* amorphous Al2O3 on monolayer MoS2, Al atom (bonded to 3 O at 1.68 to 1.81 Å and 1 S at 2.41 Å; bonded to the added S; 2.0 Å into the amorphous Al2O3 from the interface) at S on O's site (charge +2; 0.6 Å into the amorphous Al2O3 from the interface) in a stack: PBEsol ΔSCF on HSE06+D3(BJ) geometries (remark: atoms' shifts narrowly missed their lab check; one small model of the interface; includes a wider rearrangement of the stack; atoms move off their sites; the frozen core made Al's shifts 12% off in test molecules) aluminum 2p binding energy minus its average over the interior of the amorphous Al2O3 lacking the defect 0.32 eV, ΔE_init(Al 2p) relative to the mean binding energy inside defect-free a-Al2O3 0.72 eV, core-hole relaxation contribution to the Al 2p chemical shift vs. the defect-free a-Al2O3 interior average -0.40 eV
* atomic H adsorbed on Si-terminated MnP-type RhSi(011) (axes b < a < c) precovered with 12.6 Si per nm², 1.58 nm² cell: rev-vdW-DF2 (remark: the search may have missed a lower arrangement of the layer) sum of net atomic Bader charges over the adsorbate -0.61 e, adsorption-induced work function change -0.04 eV, highest harmonic wavenumber of the adsorbate 2019 cm⁻¹
* GaP (gallium monophosphide), P-site Cl, neutral, Cl relaxed off the site, 1e20 defects/cm³: HSE06 (partly with r²SCAN force constants) + T-matrix and Boltzmann transport (remark: the same calculation in r2SCAN missed its lab check; rough, as an atom is too loosely held to be harmonic) lattice thermal conductivity κL at 300 K in the mass-only approximation for defect scattering 113 W/(m·K), lattice thermal conductivity at 300 K with defect scattering from force-constant changes only 23.8 W/(m·K)
* HfO2:Be (Pca2₁, 3.12% cation-site substitution, 1.56% of O sites vacant for charge balance), (111) film at 0% biaxial strain, one quasi-random Hf31BeO63 cell, uniform polarization reversal with the polar and spacer layers swapping roles: r2SCAN meta-GGA (remark: not checked against measurements; another path to the same state is lower) ferroelectric switching energy barrier 73.6 meV per formula unit
* m-HfO2(-111) bearing 2.3 nm⁻² terminal and 2.3 nm⁻² bridging OH, then with F substituted for OH at 3.1 nm⁻², recoil ejection of HfF from the surface, kick along the outward normal to the group HfF as a whole, which has 5 Hf-O and 1 Hf-F bonds to the surface and whose Hf lies 1.85 Å below the highest atom, 1.31 nm² cell at 0 K: HSE06 on r²SCAN geometries (remark: not checked against measurements) unrelaxed removal energy of neutral HfF (all atoms fixed) 20.63 eV
* tetragonal (P42/nmc) HfO2 co-doped with 6.25 at.% Ca and 6.25 at.% W (cation basis), stress-free, one quasi-random Hf28Ca2W2O64 cell: HSE06 hybrid DFT (remark: not checked against measurements; the tetragonal cell is distorted, and is tetragonal only on average) shortest cell edge in the pseudocubic setting 5.077 Å, intermediate pseudocubic lattice constant 5.088 Å, maximum pseudocubic lattice parameter 5.291 Å
* thermal Ni ALD on Ni(111) with Ni(iPr-dad)2 as the precursor and O3 as the co-reactant, doses: 10 Pa for 2 s then 100 Pa for 10 s, with 5 s purges, iPr-dad: 1,4-diisopropyl-1,4-diazabutadiene: a mean-field microkinetic model on optB88-vdW//rev-vdW-DF2 (worse than guessing on published processes) (remark: this model missed its lab check; the growth of metal is probably false, as such processes give oxides; the model has no sink for the precursor's carbon, so any that stays limits growth; saturation is unsure, as dense layers rebuild the surface; no growth of Ni, with solid NiO favoured; that may be false, as this functional puts deposition too far uphill) net GPC (Ni, 100 °C) 0.00 atoms/nm², net GPC (Ni, 200 °C) 0.00 atoms/nm²
* Ru(0001) with 4.0 O per nm² on its terrace, etch step *RuO3 + *O → RuO4(g) (the Ru is an adatom, and takes O from the terrace), 1.01 nm² cell: rev-vdW-DF2//r²SCAN+rVV10 (remark: not checked against measurements; other bonds change too) reaction energy to the separated products 4.52 eV, ΔE_rxn (to adsorbed products) 0.76 eV, energy change on desorption of the gaseous product 3.76 eV, product desorption energy from the most stable adsorption geometry found 3.97 eV
* amorphous indium gallium oxide with an atomic In:Ga ratio of 2:1, O atom (bonded to 2 In and 2 Ga; 2.94 Å from the defect) at an O vacancy holding one H (charge +1; as H on metal; the missing O was bonded to 2 In and 2 Ga; nearest metals Ga at 1.8 Å, In at 2.2 Å, Ga at 2.3 Å, In at 2.4 Å and Ga at 3.4 Å): LAK on r²SCAN geometries (remark: such values missed their lab check; a learned potential made the glass; the structure isn't a minimum in HSE06; the sign means little, as η is near 1) ¹⁷O quadrupole coupling constant (C_Q) 2.32 MHz
* hexagonal lanthanum sesquioxide, complex of an O vacancy defect and O-site F, in its lowest form at each charge: r2SCAN meta-GGA (remark: the spin is unsure; not checked against measurements) ΔV_rel (q = -3, EF = EV) 11.1 Å3, relaxation volume for q = -3, EF at the CBM 10.2 Å3
* Cu(dmap) adsorbed on Al-terminated θ-CuAl2(001) precovered with 10.9 O per nm², 1.83 nm² cell, dmap: 1-dimethylamino-2-propoxide: r²SCAN+rVV10//rev-vdW-DF2 (remark: the same calculation in rev-vdW-DF2 missed its lab check on clean surfaces; the surface itself rearranges; the layer rearranges into a lower form than its reference; the clean surface's cell may differ in width; it binds differently on the clean surface) ΔΔE_ads vs. clean surface (positive = weaker binding) 0.14 eV
* cleavage of the Ge–O bond by HCl in water for the Ge(OH)-OGeOH cluster model of GeO, 3 further explicit waters, etchant at 1 mol/L, its parts already together, associative path: r²SCAN-D4/SMD//B3LYP-D4 (remark: this method missed its lab check) largest free energy barrier at 25 °C measured from the reactants or any preceding minimum 26.9 kJ/mol, log10 of the pseudo-first-order Eyring rate constant per bond in s⁻¹ at 25 °C and 1 mol/L preassociated etchant 8.1
* amorphous In-Ga-Zn-O (In:Ga:Zn = 1:4:1), O atom (neighbours Ga at 1.92 Å (which has 4 O), In at 2.15 Å (5 O), Ga at 2.18 Å (5 O), In at 2.19 Å (5 O); 2.5 Å from the defect) at an O vacancy (charge +2; the missing O was bonded to 1 In and 2 Ga; nearest metals In at 2.2 Å, Ga at 2.7 Å, Ga at 2.8 Å, In at 3.3 Å and Ga at 3.5 Å), 1 eV broadening, energy scale calibrated to ZnO's measured peak: r²SCAN with a full core hole (remark: not checked against measurements; a learned potential made the glass) O K-edge σ_abs at peak 1 of 4 0.82 Mb, O K-edge XANES peak height (absolute cross section, 2nd of 4 peaks) 0.89 Mb, O K-edge NEXAFS cross section at the 3rd of 4 maxima 0.81 Mb, σ_peak (O K-edge, peak 4 of 4) 0.42 Mb
* V_O + N near the interface of a-SiO2 on a-InGaZnO4, 3.3 Å into the amorphous InGaZnO4 from interface 1: r2SCAN meta-GGA (remark: one site in one model; shallow levels aren't counted; the passivant doesn't stay bonded at the defect; includes a wider rearrangement of the stack; a more oxidized form may be more stable) preferred charge state for a Fermi level at the valence band top of amorphous InGaZnO4 5 e
* inward diffusion of O at the Pd(111) surface, the most weakly bound atom of an adsorbed layer of 5.0 O atoms/nm² (3 per cell), with the others left on the surface, from its most stable site on the surface to that up to 2.15 Å deep: r²SCAN+rVV10 + harmonic transition-state theory on rescaled rev-vdW-DF2 geometries and vibrations (remark: not checked against measurements) log₁₀[k(200 °C)/s⁻¹] -0.1, log₁₀[k(300 °C)/s⁻¹] 2.1, log₁₀[k(400 °C)/s⁻¹] 3.7
* MgO (Fm-3m), F on O's site next to Ga on Mg's site, in its lowest form at each charge: r2SCAN meta-GGA (remark: not checked against measurements) relaxation volume in charge state 0 12.1 Å3, strain derivative of the formation energy in charge state 0 under tensile biaxial strain in the (001) plane -174 meV/%, strain coefficient of the formation energy for uniaxial stress along [110], tension positive, charge state q = 0 -83 meV/%